Computed values

We ran r2SCAN on Cr2 O4 Zn1 [No. 227] and found that its computed direct gap Eg^dir is 2.64 eV. When La2AlGe2 [Immm] is calculated with r2SCAN, the V/N is 24.6 A^3/atom. We ran r2SCAN+rVV10 on KCrCl2 [C2/m] and found that its D_calc is 2.57 g/cc, its energy relative to competing phases is 316 meV per atom and its energy of cohesion is 3.22 eV atom⁻¹. We ran r2SCAN on Ca1 Cu1 O5 P1 [No. 15] (remark: the magnetic order is undecided) and found that its highest magnetic moment on any atom is 0.33 μB, its spontaneous magnetization is 0.10 T, its magnitude of the spin polarisation P at the Fermi energy is 2 % and its energetic preference for ferromagnetism over the lowest-lying alternative ordering is 0.0 meV per magnetic atom. We ran HSE06 on Bi2 F2 Ga1 Li1 O4 [No. 13] and found that its computed bandgap energy is 4.30 eV. We ran PBE on HfPt4Cu [P4/mmm] and found that its net magnetization is 0.00 μB/atom. When Mn3S3·2H2O [No. 5] is calculated with r2SCAN+rVV10, the E_f is -1.02 eV atom⁻¹. When La1 N3 W1 [No. 15] is calculated with r2SCAN, the net magnetization is 0.00 μB/atom. We ran r2SCAN+U+rVV10 on Be1 Cl5 W1 [No. 12] and found that its V/N is 26.9 A^3/atom. When Ga1 Ru2 V1 [No. 225] is calculated with r2SCAN, the shear modulus G is 131.3 GPa and the modulus of elasticity in tension is 337 GPa. When NpTc2Si2 [I4/mmm] is calculated with r2SCAN, the D_calc is 9.43 g/cc, the energy relative to competing phases is 29 meV per atom, the energy of cohesion is 5.81 eV atom⁻¹ and the density of states at the Fermi energy is 0.99 per eV per atom. When Fe2 O4 Pb1 [No. 82] is calculated with r2SCAN+U, the E_f is -1.47 eV atom⁻¹. When Br2 Co1 [No. 122] is calculated with r2SCAN+U+rVV10, the E_f is -0.63 eV atom⁻¹. Experiment gives Br2 Co1 (P-3m1) a formation enthalpy of -216 kJ/mol (298 K). We ran r2SCAN on FeAuI4 [I-4] and found that its highest magnetic moment on any atom is 3.66 μB, its spontaneous magnetization is 0.00 T and its energetic preference for ferromagnetism over the lowest-lying alternative ordering is -33 meV per magnetic atom. When Fe1 H4 Mg2 [No. 63] is calculated with r2SCAN, the net magnetization is 0.00 μB/atom. We ran PBE on Cl1 Cs3 O1 [No. 62] and found that its computed direct gap Eg^dir is 1.62 eV. We ran PBEsol, harmonic on PbHgF4 [I41/amd] and found that its lowest Γ-point optical phonon frequency (PBEsol, negative if imaginary) is 16 cm-1, its highest Γ-point phonon frequency without LO-TO splitting (PBEsol) is 339 cm-1, its lowest cell-doubling zone-boundary phonon frequency from PBEsol (imaginary frequencies given as negative) is -31 cm-1, its largest imaginary phonon frequency from PBEsol (shown as negative, 0 if none) is -31 cm-1 and its highest phonon frequency calculated with PBEsol is 343 cm-1. We ran r2SCAN on Al2 O4 Sr1 [No. 62] and found that its D_calc is 4.80 g/cc, its energy relative to competing phases is 162 meV per atom and its energy of cohesion is 6.07 eV atom⁻¹. When Ba1 Co2 O3 [No. 44] is calculated with r2SCAN+U, the V/N is 13.3 A^3/atom. We ran r2SCAN+rVV10 on Lu1 O6 Pb2 Ta1 [No. 79] and found that its D_calc is 10.24 g/cc, its energy relative to competing phases is 20 meV per atom and its energy of cohesion is 6.26 eV atom⁻¹. When K1 O8 P2 Ta1 [No. 12] is calculated with r2SCAN, the D_calc is 3.78 g/cc, the energy relative to competing phases is -6 meV per atom and the energy of cohesion is 5.86 eV atom⁻¹. When Cd1 Cu1 Rb1 S2 [No. 156] (no spin) is calculated with r2SCAN, the computed bandgap energy is 0.50 eV. When Ho1 Li1 S2 [No. 166] is calculated with r2SCAN+rVV10, the D_calc is 4.95 g/cc and the energy relative to competing phases is -58 meV per atom. When Au1 Li1 Se2 [No. 12] is calculated with HSE06, the computed bandgap energy is 0.00 eV. When SmTaO4 [Cmc21] is calculated with r2SCAN+rVV10, the bulk modulus B0 is 133 GPa. We ran r2SCAN on Fe3 H6 Na1 [No. 12] and found that its V/N is 9.4 A^3/atom. When F1 N1 Re1 [No. 33] (no spin) is calculated with r2SCAN, the E_f is -0.62 eV atom⁻¹. When O7 S1 Ti2 [No. 66] is calculated with HSE06, the computed direct gap Eg^dir is 5.12 eV and the D_calc is 2.23 g/cc. We ran r2SCAN+rVV10 on ordered Sn0.8Ge0.2Te0.8Se0.2 [No. 160] and found that its V/N is 30.0 A^3/atom. We ran r2SCAN on H4 Li1 Ni3 [No. 221] and found that its computed bandgap energy is 0.00 eV. When Sr4MnO5 [R3m] is calculated with r2SCAN+U, the D_calc is 4.85 g/cc and the energy relative to competing phases is 71 meV per atom. We ran r2SCAN+rVV10 on Br1 Lu1 S1 [No. 59] and found that its E_f is -2.23 eV atom⁻¹.